Computed values

Compound, Case, Theory, Remark, Length of the shortest phosphorus–indium bond [Å], Largest bonded P–In distance [Å], Bond length between surface P and adsorbate Si [Å]
bare InP (110) substrate, "surface P atom (bonded to 3 In, and to Si of the adsorbate; 0.3 Å below the adsorbate-free surface's top heavy atom) beside the adsorbed product of the step Si2Cl6 → SiCl3* + SiCl3* (SiCl3 = trichlorosilyl), coverage = 0.68/nm2", r²SCAN+rVV10, the product may have lower forms, 2.59, 2.69, 2.20